| crystal | symmetry | case | theory | result |
|---|---|---|---|---|
| wurtzite OZn | - | - | r²SCAN | d(O–Zn) for the 3 closest Zn atoms 1.97 Å; O–Zn bond-stretching force constant (3 nearest Zn neighbours) 6.0 eV/Å²; separation between oxygen and its 4th closest neighboring zinc atom 1.98 Å; bond-stretching force constant k between O and its 4th closest Zn atom 5.6 eV/Å² |
| rhombohedral GaInO4Zn | R3m | ordered model, O site coordinated by 1 Zn and 3 In | HSE06 | shortest O–Zn interatomic distance 1.98 Å; spring constant for stretching between oxygen and the closest zinc atom 5.2 eV/Å²; d(O–In) for the 3 closest In atoms 2.19 Å; O–In bond-stretching force constant (3 nearest In neighbours) 4.2 eV/Å² |